platinum in Fm-3m, No. 225 by r2SCAN -> interband ε2 (0.5 eV) 98, interband ε2 (0.75 eV) 65, interband ε2 (1 eV) 48, interband ε2 (1.25 eV) 38, interband ε2 (1.5 eV) 30, interband ε2 (2 eV) 20
GaAu<sub>4</sub>Ag<sub>3</sub> in I4/mmm, No. 139 by r2SCAN -> interband ε2 (3 eV) 7.5, interband ε2 (5 eV) 4.1
PtLa<sub>5</sub>Ge<sub>2</sub> in Pbam, No. 55 by r2SCAN -> interband ε2 (3 eV) 11, interband ε2 (5 eV) 9.1
CuPtSrSb<sub>2</sub> in P4/nmm, No. 129 by r2SCAN -> interband ε2 (3 eV) 12, interband ε2 (5 eV) 7.4
Ni<sub>15</sub>HfSi<sub>4</sub> in P4/mmm, No. 123 by r2SCAN -> interband ε2 (0.5 eV) 28, interband ε2 (0.75 eV) 51, interband ε2 (1 eV) 53, interband ε2 (1.25 eV) 56, interband ε2 (1.5 eV) 54, interband ε2 (2 eV) 31
Ca3Ga4Si2 in C2/m by r2SCAN -> interband ε2 (0.5 eV) 45, interband ε2 (0.75 eV) 48, interband ε2 (1 eV) 22, interband ε2 (1.25 eV) 21, interband ε2 (1.5 eV) 17, interband ε2 (2 eV) 17
Rh<sub>2</sub>MnZr in Fm-3m, No. 225 by r2SCAN -> interband ε2 (3 eV) 16, interband ε2 (5 eV) 12
ZrZn3 in Pmmn by r2SCAN -> interband ε2 (3 eV) 10, interband ε2 (5 eV) 11
Al<sub>2</sub>Zn<sub>9</sub>Sr<sub>3</sub> in Immm, No. 71 by r2SCAN -> interband ε2 (3 eV) 10, interband ε2 (5 eV) 4.1
Ba<sub>2</sub>Ge<sub>2</sub>Si in C2/m, No. 12 by r2SCAN -> interband ε2 (3 eV) 11, interband ε2 (5 eV) 7.0
Pr3Al4Si6 in P-3m1 by r2SCAN -> interband ε2 (3 eV) 17, interband ε2 (5 eV) 11
AgPt<sub>2</sub>Ir in R-3m, No. 166 by r2SCAN -> interband ε2 (0.5 eV) 170, interband ε2 (0.75 eV) 123, interband ε2 (1 eV) 74, interband ε2 (1.25 eV) 39, interband ε2 (1.5 eV) 28, interband ε2 (2 eV) 21
PdTi<sub>3</sub>O in Cmcm, No. 63 by r2SCAN -> interband ε2 (0.5 eV) 77, interband ε2 (0.75 eV) 50, interband ε2 (1 eV) 42, interband ε2 (1.25 eV) 35, interband ε2 (1.5 eV) 31, interband ε2 (2 eV) 24
SnMo<sub>5</sub>V<sub>6</sub> in Immm, No. 71 by r2SCAN -> interband ε2 (0.5 eV) 98, interband ε2 (0.75 eV) 80, interband ε2 (1 eV) 62, interband ε2 (1.25 eV) 51, interband ε2 (1.5 eV) 44, interband ε2 (2 eV) 29
Zn<sub>2</sub>Au in Cmcm, No. 63 by r2SCAN -> interband ε2 (3 eV) 10, interband ε2 (5 eV) 3.8
ScCu<sub>3</sub>Ba<sub>4</sub>O<sub>9</sub> in Pm-3n, No. 223 by r2SCAN -> interband ε2 (0.5 eV) 1.4, interband ε2 (0.75 eV) 0.51, interband ε2 (1 eV) 1.0, interband ε2 (1.25 eV) 1.8, interband ε2 (1.5 eV) 1.4, interband ε2 (2 eV) 1.2